gaseous NbO(NH2), name: amidooxoniobium by PBE0-D3(BJ)//ωB97X-D3(BJ) (remark: the singlet is spin-contaminated, so the true gap is probably about twice this) => electronic energy of the singlet relative to the triplet 0.23 eV
electron-induced dipolar dissociation of gaseous Cd(OH)$_{2}$ into Cd(OH)⁺ and OH⁻ by PBE0-D3(BJ)//ωB97X-D3(BJ) (remark: not checked against measurements) => thermochemical threshold energy at 0 K 10.14 eV
hydroxyl-covered monoclinic HfO$_{2}$($\bar{1}$11) with OH densities of 2.3 nm⁻² (terminal) and 2.3 nm⁻² (bridging), surface O atom (bonded to H and Hf, and to Ru of the adsorbate; 0.1 Å above the adsorbate-free surface's top heavy atom) beside the adsorbed product of the step O-H* + Ru(EtCp)(dmpd) → O-Ru(EtCp)* + Hdmpd (dmpd = 2,4-dimethylpentadienyl), coverage 0.76 per nm² by HSE06 ΔSCF on r2SCAN+rVV10 geometries (remark: its lab check passed, but had no case like this; the product may have lower forms) => core-level O 1s binding energy (from the vacuum level of the adsorbate-free surface, calibrated to one measured line) 536.48 eV, core-level O 1s binding-energy shift (relative to the substrate's own line) 1.28 eV
β-Si3N4(0001) with 6.0 NH2 and 6.0 NH per nm², band of the torsion of NH2 bonded to N (mixed with the skeletal bend at Mo bonded to four F and two N; one mode per cell) at the reacting site after the step N-MoF5* + N2H4 → N-MoF4(NHNH2)* + HF (earlier: MoF6 binds at N-H and loses F as HF; one surface proton had also moved), 1.5 nm² cell by PBEsol (remark: such values missed their lab check in r2SCAN+rVV10; the product may have lower forms; less sure, as it couples to atoms that were held) => harmonic wavenumber 302 cm-1
amorphous In-Ga-Zn oxide (In:Ga:Zn = 1:3:2), O atom (bonded to 1 Ga and 3 Zn; to 1 Ga and 2 Zn without the defect; 3.37 Å from the defect) at an O vacancy holding one H (charge -1; as H on metal; the missing O was bonded to 1 Ga and 3 Zn; nearest metals Ga at 1.6 Å, Zn at 1.6 Å, Ga at 2.0 Å, Ga at 3.2 Å and Ga at 3.3 Å) by r²SCAN (remark: such values missed their lab check; a learned potential made the glass; it may ionize in a larger cell; metals trap two of the electrons, and in HSE06 such forms are almost never as stable as charge +1) => quadrupole coupling C_Q of ¹⁷O -4.07 MHz, field-gradient asymmetry η 0.36
Hf$_{0.5}$Zr$_{0.5}$O$_{2}$:Ca,Nb (6.25 and 12.5 cat%, respectively) in the monoclinic P21/c phase, stress-free, one quasi-random Hf13Zr13Nb4Ca2O64 cell by r2SCAN+rVV10 => mean Born effective charge of Nb 6.09 e, mean Born effective charge of Hf 5.22 e, mean Born effective charge of Zr 5.32 e, mean Born effective charge of Ca 2.56 e, mean Born effective charge of O -2.60 e
bare (0001) face of alpha-phase Al$_{2}$O$_{3}$, ligand transfer O* + BBr3 → O-BBr2* + Br*, which hands Br to a top Al atom (originally bonded to 3 O), 1.37 nm² cell by rev-vdW-DF2//r2SCAN+rVV10 (remark: not checked against measurements) => adsorption energy before reaction (negative if bound) -2.29 eV, reaction energy (from the separated reactants to the product) -3.14 eV
single Rh atom adsorbed at the B step edge (triangular microfacet) of Cu(111) by transition-state theory on RPBE with r2SCAN+rVV10's prefactor (remark: the same calculation in r2SCAN+rVV10 missed its lab check on barriers; the adatom is metastable, as it's lower once it enters or rearranges the surface; the prefactor is assumed, and may be tenfold off; only a scale, as the barrier is under 3 kT) => rate per path of descending the step by exchange (25 °C) 1.2e+12 s⁻¹, rate per path of descending the step by exchange (100 °C) 1.3e+12 s⁻¹, rate per path of descending the step by exchange (250 °C) 1.5e+12 s⁻¹, rate per path of descending the step by exchange (400 °C) 1.6e+12 s⁻¹
intermediate (IM) formed from MoO$_{2}$I$_{2}$ and SiF$_{2}$ en route to the insertion product MoO$_{2}$(SiF$_{2}$I)I in the gas phase, singlet, with both the old and the new bonds by ωB97M-V//ωB97X-D3(BJ) (remark: not checked against measurements) => enthalpy at 298 K relative to the separated reactants -65.3 kJ/mol
interstitial O in amorphous In-Ga-Zn-O with an In:Ga:Zn atomic ratio of 2:1:1, at a site where it rests at charge 0 as a peroxide ion, with O bonded to In at 2.25 Å, In at 2.30 Å, In at 2.63 Å, and O bonded to In at 2.18 Å, In at 2.29 Å, In at 2.30 Å, Fermi level at the conduction band minimum, against ½O2 by HSE06 (relaxed in HSE06) (remark: a learned potential made the glass; not checked against measurements, and a related check on crystals missed; one site in one model; includes a lasting rearrangement of the glass) => formation energy (charge 0) 1.05 eV, formation energy (charge -1) 0.38 eV, formation energy (charge -2) -1.06 eV
magnesium atom replacing aluminum at the Σ3 [1$\bar{1}$0](112) symmetric tilt grain boundary in NiAl of CsCl type, one solute atom per 0.80 nm² by PBEsol (remark: not checked against measurements) => Rice-Wang change in the work of separation per solute atom (negative if embrittling) (solute at its most stable site on either fracture surface) -0.71 eV
OSG (SiCOH) with one methyl group per Si atom (modeled as Si$_{22}$C$_{22}$O$_{33}$H$_{66}$), reaction Si-O + H2 → Si-H + H-O of one molecule with one Si-O bond, at one 1.64 Å bond picked as typical, with the attacked Si bonded to 2 O and 2 C, and the leaving O to 2 Si at an angle of 149° to the bond by transition-state theory on r2SCAN+rVV10 (remark: not checked against measurements; the glass is a bond-switching model; no tunnelling or back reaction) => log10 of the prefactor in s⁻¹ (including the zero-point term, 25 °C) 11.0, log10 of the rate constant in s⁻¹ (once the molecule is beside the bond, 400 °C) -9.2, log10 of the rate per bond in s⁻¹ (in equilibrium with the gas at 1 bar, 400 °C) -14.0, log10 of the prefactor in s⁻¹ (including the zero-point term, 400 °C) 10.8, log10 of the rate constant in s⁻¹ (once the molecule is beside the bond, 900 °C) -0.9, log10 of the rate per bond in s⁻¹ (in equilibrium with the gas at 1 bar, 900 °C) -5.1
COS adsorbed on hydroxylated α-cristobalite SiO$_{2}$(101) with 4.9 single Si–OH groups per nm², coverage 0.61 per nm², intact by rev-vdW-DF2//r2SCAN+rVV10 (remark: the same calculation in r2SCAN+rVV10 missed its lab check) => adsorption energy (negative if bound) -0.27 eV
C-type Dy$_{2}$O$_{3}$, B$_{O}$ by r²SCAN => distance from the B atom to its nearest neighbour, Dy (charge -2) 2.29 Å, displacement of the B atom from the lattice site (charge -2) 0.34 Å, distance from the B atom to its nearest neighbour, Dy (charge -3) 2.28 Å, displacement of the B atom from the lattice site (charge -3) 0.43 Å
reaction 7 CoSi(s) + Co(iPr-dad)2(g) → 4 Co2Si(s) + Si3N4(s) + 8 C(s) + 8 CH4(g), iPr-dad: 1,4-diisopropyl-1,4-diazabutadiene by optB88-vdW//rev-vdW-DF2 (remark: this method missed its lab check, putting depositions too far uphill) => electronic reaction energy -11.07 eV, reaction free energy with each gas at 1 bar (200 °C) -15.79 eV, reaction free energy with each gas at 1 bar (300 °C) -16.63 eV, reaction free energy with each gas at 1 bar (400 °C) -17.46 eV
the Lu adatom on Lu/Si-terminated CrB-type LuSi(001), ideal cut by r2SCAN + transition-state theory with r2SCAN vibrations (remark: this method missed its lab check on pure metals' adatoms; uses lower magnetic states in which it wasn't relaxed; this ideal face wouldn't be stable in equilibrium) => log10 of the defect's own diffusion coefficient in cm²/s at 300 °C (across [100]) -15.5, log10 of the surface mass-transport diffusivity δD in cm³/s at 100 °C (across [100], stoichiometric crystal) -52.9, log10 of the surface mass-transport diffusivity δD in cm³/s at 300 °C (across [100], stoichiometric crystal) -37.6, log10 of the surface mass-transport diffusivity δD in cm³/s at 400 °C (across [100], stoichiometric crystal) -33.4
CH$_{3}$CHCHCH$_{2}$* dissociation to CH$_{2}$CHCHCH$_{2}$* + H* at the (10$\bar{1}$5) surface of ruthenium by harmonic transition-state theory on RPBE//rev-vdW-DF2 => log10 of the forward rate constant in s⁻¹ (200 °C) 11.6, log10 of the forward rate constant in s⁻¹ (300 °C) 11.7, log10 of the forward rate constant in s⁻¹ (400 °C) 11.9, log10 of the backward rate constant in s⁻¹ (300 °C, per site at unit coverages) 7.3
amorphous In-Ga-Zn oxide (In:Ga:Zn = 2:2:1), In atom (bonded to 6 O; 2.49 Å from the defect) at interstitial H (charge +1; as a hydroxyl; nearest metals Ga at 2.4 Å, In at 2.5 Å, Zn at 2.8 Å, Ga at 2.9 Å and In at 3.4 Å) by LAK on r2SCAN geometries (remark: such values missed their lab check, which had only other elements; a learned potential made the glass) => quadrupole coupling C_Q of ¹¹⁵In 296 MHz
Ga-Zn-O in the amorphous phase (Ga:Zn at. ratio 1:5), O atom (bonded to 4 Zn; 3.60 Å from the defect) at an O vacancy holding one H (charge +1; as H on metal; the missing O was bonded to 1 Ga and 2 Zn; nearest metals Ga at 1.9 Å, Zn at 2.0 Å, Zn at 2.6 Å, Zn at 2.8 Å and Zn at 2.9 Å) by LAK on r2SCAN geometries (remark: such values missed their lab check; a learned potential made the glass; includes a lasting rearrangement of the glass; the sign means little, as η is near 1) => quadrupole coupling C_Q of ¹⁷O 1.86 MHz
reaction Cu(dmap)2* → Cu(dmap)* + dmap* on Al-terminated θ-CuAl2(001) precovered with 1.6 dmap per nm², 1.83 nm² cell, dmap: 1-dimethylamino-2-propoxide by harmonic transition-state theory on RPBE//rev-vdW-DF2 (remark: the layer rearranges into a higher form than its reference, and a lower one may exist; the surface itself rearranges; the barrier may be far too high, as the top wasn't joined to the reactant; no saddle, as the path falls straight to the products; may be too fast, as any rise to the separated fragments isn't counted) => log10 of the forward rate constant in s⁻¹ (200 °C) -6.8, log10 of the forward rate constant in s⁻¹ (300 °C) -3.5, log10 of the forward rate constant in s⁻¹ (400 °C) -1.2
LaAuCd [P$\bar{6}$2m, hexagonal], r2SCAN structure by HSE06 => mean Fermi velocity 4.82 ×10⁵ m/s
InGaZnO$_{4}$ quenched into the amorphous state at 3 K ps⁻¹, H atom (of a hydroxyl; nearest O at 0.972 and 1.93 Å; its O has Ga at 1.94 Å (which has 6 O), Ga at 2.07 Å (5 O), Zn at 2.50 Å (5 O)) at interstitial H (charge -1; as a hydroxyl; nearest metals Ga at 2.4 Å, Ga at 2.5 Å, Zn at 2.5 Å, Ga at 2.6 Å and In at 2.7 Å) by HSE06 on r2SCAN geometries (remark: such values missed their lab check, which had only other elements; a learned potential made the glass; metals trap two of the electrons, and in HSE06 such forms are almost never as stable as charge +1; includes a lasting rearrangement of the glass) => quadrupole coupling C_Q of ²H 0.269 MHz, field-gradient asymmetry η 0.03
gas-phase ion-pair dissociation e⁻ + SiClBr$_{2}$ → SiBr$_{2}$⁺ + Cl⁻ + e⁻ by B2GP-PLYP-D3(BJ)//ωB97X-D3(BJ) (remark: not checked against measurements) => thermochemical threshold energy at 0 K 8.50 eV
the reaction CH3CHCH* → CH3CCH* + H* on Al-terminated γ-TiAl(110) by optB88-vdW//rev-vdW-DF2 (remark: the same calculation in rev-vdW-DF2 missed its lab check; the saddle is mainly another motion than the bond's breaking) => activation barrier from the adsorbed reactant 0.56 eV